Calculated properties

fergusonite LaNbO4 (space group C2/c), +2% biaxial strain in the (010) plane by r2SCAN+D3(BJ)-ATM → average high-frequency dielectric constant 4.371, zero-frequency electronic refractive index (directional average) 2.091; vs experimental value: unstrained LaNbO4 (C2/c): refractive index = 2.105 (at 589 nm, middle principal value)
AuPbAs (space group R3m) by GW (G0W0@r2SCAN) → calculated band gap Eg 0.39 eV
ScZrP2 (space group P4/mmm) by SevenNet-0 (machine-learned potential) → arithmetic mean of the Voigt and Reuss shear moduli 51.48 GPa, Hill-averaged Young's modulus 135.4 GPa, c11 187.9 GPa, c12 127.4 GPa, c13 54.03 GPa, c33 253.2 GPa
Ti2CuZn (space group Cmmm) by DFT (r2SCAN) → atomic volume 14.9 A^3/atom
TiMo3CN3 (space group P3m1) by hybrid DFT (HSE06) (remark: doubtful: the average over energy may be far from the value at the Fermi level itself, and can even change the other way) → electronic density of states near the Fermi level (within about 0.2 eV) 0.321 states/eV per atom
Sc2Zr2CoNiZn2 (space group I4mm), at 8 GPa by DFT (r2SCAN) → lattice constant a 4.455 Å, length of lattice vector c 12.89 Å, density 6.758 g/cm^3, nearest-neighbor distance averaged over all atoms 2.696 Å, shortest center-to-vertex distance in the Ni coordination polyhedron 2.667 Å, maximum first-shell bond length around nickel 2.730 Å
Sc3Se2S (space group Immm), +2% uniaxial strain along [001] by DFT-PBEsol → atomic volume 18.9 A^3/atom
Mg2CdZn2Se5 (space group R3m), on the lattice of Mg2CdZn2S5 by hybrid DFT (HSE06) → calculated band gap Eg 2.72 eV